1. zinc-blende SiGe, point defect Ag$_{Si}$, an ordered alloy, charge -2, spin 1/2, about C1 symmetry, nucleus: Ge with 3 Si at 2.36 to 2.40 Å and 1 Ag at 2.46 Å, 3.93 Å from the atom with the most spin: r2SCAN on HSE06 geometries Voronoi spin population of the atom 0.091 electrons
2. monoclinic HfO$_2$, Ba$_{Hf}$-Ti$_{Hf}$ pair, charge -3, spin 1/2, about C1 symmetry, nucleus: Hf with 7 O at 2.06 to 2.21 Å, 3.2 Å from the atom with the most spin: HSE06 Voronoi spin population of the atom 0.001 electrons
3. wurtzite AlN (P6$_3$mc), B$_{Al}$-Zr$_{Al}$ pair, charge 0, spin 1/2, about C1 symmetry, nucleus: Zr with 5 N at 2.08 to 2.77 Å, part of the defect and with the most spin: r2SCAN on HSE06 geometries Voronoi spin population of the atom 0.543 electrons
4. corundum (Al$_2$O$_3$), Cl$_{O}$-Y$_{Al}$ pair, charge +2, spin 1/2, about C1 symmetry, nucleus: O with 4 Al at 1.87 to 2.01 Å, 2.47 Å from the atom with the most spin: r2SCAN on HSE06 geometries Voronoi spin population of the atom 0.113 electrons
5. Si-I, Sn$_{Si}$-Te$_{Si}$ pair, charge +1, spin 1/2, about C3v symmetry, nucleus: Sn with 3 Si at 2.51 to 2.52 Å and 1 Te at 2.83 Å, part of the defect, 4.35 Å from the atom with the most spin: r2SCAN on HSE06 geometries (remark: probably depends on the cell's size) Voronoi spin population of the atom 0.036 electrons
6. 4H-SiC, C$_{Si}$-C$_{i}$ pair, 4H polytype, charge +1, spin 1/2, on the quasi-cubic site of Si, about Cs symmetry, nucleus: Si with 4 C at 1.87 to 1.89 Å, 2.75 Å from the atom with the most spin, mean of 2 alike: HSE06 Voronoi spin population of the atom 0.028 electrons, local s-channel spin population (PAW-sphere projection) 0.006 electrons, p-projected spin magnetization within the atom's PAW sphere 0.013 electrons, d-projected spin magnetization within the atom's PAW sphere 0.003 electrons
7. monoclinic ZrO$_2$, point defect Pd$_{Zr}$, charge +1, spin 1/2, about C1 symmetry, nucleus: Zr with 7 O at 2.05 to 2.36 Å, 2.36 Å from the atom with the most spin: DD-PBE0 on HSE06 geometries (remark: a lower, rearranged state exists) Voronoi spin population of the atom -0.010 electrons
8. cubic Y$_2$O$_3$ (Ia$\bar{3}$), F$_{O}$-V$_{O}$ pair, charge 0, spin 1/2, about C1 symmetry, nucleus: Y with 4 O at 2.22 to 2.35 Å and 1 F at 2.58 Å, with the most spin: r2SCAN on HSE06 geometries Voronoi spin population of the atom 0.307 electrons
9. ZB GaAs, As$_{Ga}$-Te$_{As}$ pair, charge 0, spin 1/2, about C3v symmetry, nucleus: Te with 3 Ga at 2.63 Å, part of the defect, 3.43 Å from the atom with the most spin: DD-PBE0 on HSE06 geometries Voronoi spin population of the atom 0.022 electrons
10. α-quartz SiO$_2$ (P3$_2$21), point defect Re$_{Si}$, charge +1, spin 1, about C2 symmetry, nucleus: Si with 4 O at 1.59 to 1.66 Å, 3.24 Å from the atom with the most spin, mean of 2 alike: HSE06 Voronoi spin population of the atom 0.008 electrons, local s-channel spin population (PAW-sphere projection) 0.002 electrons, p-projected spin magnetization within the atom's PAW sphere 0.003 electrons, d-projected spin magnetization within the atom's PAW sphere 0.003 electrons
11. hafnium zirconium oxide HfZrO$_4$ (Pc), La$_{Hf}$-V$_{O}$ pair, polar orthorhombic phase, Hf and Zr in alternate (001) planes, charge 0, spin 1/2, on the O site with 2 Hf and 1 Zr at a mean 2.11 Å, about C1 symmetry, nucleus: La with 7 O at 2.30 to 2.82 Å, part of the defect, 3.7 Å from the atom with the most spin: PBEsol on HSE06 geometries Voronoi spin population of the atom 0.187 electrons
12. β-Si$_3$N$_4$ (P6$_3$/m), C$_{Si}$-Ge$_{Si}$ pair, charge -1, spin 1/2, about C1 symmetry, nucleus: Si with 4 N at 1.73 to 1.77 Å, 2.99 Å from the atom with the most spin: PBEsol on HSE06 geometries Voronoi spin population of the atom 0.024 electrons
13. A-type La$_2$O$_3$, vanadium substituting for La, charge 0, spin 1, about C3v symmetry, nucleus: La with 7 O at 2.34 to 2.73 Å, 3.39 Å from the atom with the most spin, mean of 3 alike: PBEsol on HSE06 geometries Voronoi spin population of the atom 0.010 electrons
14. HfSiO$_4$ (I4$_1$/amd), La$_{Hf}$-La$_{Hf}$ pair, charge 0, spin 1, about C1 symmetry, nucleus: Si with 4 O at 1.59 to 1.65 Å, 1.65 Å from the atom with the most spin: r2SCAN on HSE06 geometries (remark: the defect's images may have set the spin's place) Voronoi spin population of the atom -0.010 electrons
15. zinc-blende GaP, point defect Hf$_{Ga}$, charge -1, spin 1, about C3v symmetry, nucleus: Hf with 4 P at 2.48 to 2.49 Å, part of the defect and with the most spin: PBEsol on HSE06 geometries Voronoi spin population of the atom 0.717 electrons